| Compound | Symmetry | Theory | Result | expt. |
|---|---|---|---|---|
| Sc4Ru7Si6 | No. 229 | DFT-r2SCAN | magnetic moment per atom 0.0 μB per atom | - |
| MgZrIr2 | Fm-3m | DFT-r2SCAN | density 12.76 g cm⁻³; crystal binding energy relative to isolated atoms 6.25 eV/atom; DOS at the Fermi level 0.08 per eV per atom | - |
| ErGaO3 | No. 63 | DFT-r2SCAN | density 8.95 g cm⁻³; energy relative to the most stable decomposition products 87 meV per atom | - |
| ScNiSi | No. 12 | DFT-r2SCAN | magnetic moment per atom 0.0 μB per atom | - |
| MnNiAs | Pnma | r2SCAN+rVV10 | density 7.63 g cm⁻³; crystal binding energy relative to isolated atoms 4.22 eV/atom; DOS at the Fermi level 0.246 per eV per atom | - |
| KTl2AlF6 | Fm-3m | DFT-r2SCAN | average volume per atom 16 Å3/atom | - |
| LiSrP | No. 187 | DFT-HSE06 | magnetic moment per atom 0.0 μB per atom | - |
| Li2AlRhS4 | No. 164 | DFT-r2SCAN | density 3.56 g cm⁻³; energy relative to the most stable decomposition products 39 meV per atom; crystal binding energy relative to isolated atoms 4.18 eV/atom | - |
| Cu2Fe(CN)4 | No. 12 | DFT-r2SCAN | density 2.92 g cm⁻³; energy relative to the most stable decomposition products 345 meV per atom; crystal binding energy relative to isolated atoms 5.33 eV/atom | - |
| Be2(BO3)(OH)·H2O | No. 1 | r2SCAN+rVV10 | average volume per atom 8 Å3/atom | - |
| BPN2F2 | No. 4 | optB86b-vdW | calculated minimum vertical gap of the isolated monolayer minus its band gap 0.05 eV; single-layer E_vac − E_VBM (E_vac − E_F for a metal) 8.21 eV; vacuum potential step across an isolated monolayer 0.00 eV; calculated E_g(monolayer) − E_g(bulk) 0.06 eV; isolated-layer net areal moment density m/A 0 μB per nm² | - |
| CaRuSi | No. 129 | DFT-r2SCAN | G-modulus 48 GPa; Young's modulus 119 GPa | - |
| UGa2 | No. 191 | DFT-PBE | density 10.05 g cm⁻³; energy relative to the most stable decomposition products 151 meV per atom; crystal binding energy relative to isolated atoms 3.93 eV/atom; DOS at the Fermi level 1.47 per eV per atom | density = 10.3 g/cm³ (AlB2 type, 298 K, X-ray density, X-ray diffraction) |
| Pd3Sn7Sb2 | P3m1 | DFT-PBE | average volume per atom 25 Å3/atom | - |
| ordered WI1.5Cl1.5 | No. 189 | r2SCAN+U+rVV10 | E_f -0.6 eV/atom | - |
| MoBeB | No. 63 | DFT-r2SCAN | G-modulus 108 GPa; Young's modulus 278 GPa | - |
| RbCuF3 | No. 221 | DFT-r2SCAN | average volume per atom 14 Å3/atom | - |
| Ti2O | No. 162 | DFT-r2SCAN | E_f -2.0 eV/atom | - |
| Be2Sb2O7 | No. 2 | DFT-r2SCAN | density 5.50 g cm⁻³; crystal binding energy relative to isolated atoms 4.97 eV/atom | - |
| CsRbCr2Cl6 | P21 | DFT-r2SCAN | magnetic moment per atom 0.0 μB per atom | - |
| W2O5 | No. 15 | DFT-r2SCAN | average volume per atom 12 Å3/atom | - |
| Cs2C7N10 | No. 1 | r2SCAN+rVV10 | incompressibility 24 GPa | - |
| KTl3CuCl5 | No. 115 | r2SCAN+rVV10 | E_f -1.3 eV/atom | - |
| CdAsP | No. 91 | r2SCAN+rVV10 | magnetic moment per atom 0.0 μB per atom | - |